DFT results

AM05 predicts that a neutral Ru interstitial in Ru (space group Fm-3m) (27-atom cell) has a density of states N(E) averaged over approximately EF ± 0.4 eV of 0.924 states/eV per atom.
DFT (PBE) gives Cd replacing Ag (next to 1 Ag, 7 Cu and 4 Sn) in AuAg₃Cu₈Sn₄ (space group Cm) (sublattice concentration 1/6) a density of states N(E) averaged over approximately EF ± 0.4 eV of 0.296 states/eV per atom.
DFT (PBE) predicts that W2GeSi3 (space group Cmmm) has a density of states N(E) averaged over approximately EF ± 0.4 eV of 0.168 states/eV per atom.
r2SCAN meta-GGA predicts that MnP-type PtGe has a density of states N(E) averaged over approximately EF ± 0.4 eV of 0.246 states/eV per atom.